Calculated properties

We ran r²SCAN on Zn$_{6}$S$_{2}$SeTe$_{3}$ (P3m1) and found that its lowest zone-center optical phonon frequency (negative if imaginary) is 29.80 cm-1, its average κ$_{L}$ at 300 K is 7.307 W/m·K, its lattice thermal conductivity κ$_{⊥}$ (normal to c) at 300 K is 8.116 W/m·K and its average κ$_{L}$ at 300 K (isotopically pure) is 7.543 W/m·K.
When AlNaAsH (P6$_{3}$mc) (-1% uniaxial strain parallel to [11$\bar{2}$0]) is calculated with r²SCAN, the lowest zone-center optical phonon frequency (negative if imaginary) is 59.74 cm-1, the direction-averaged optical dielectric constant is 5.727 and the orientationally averaged refractive index in the long-wavelength limit is 2.393.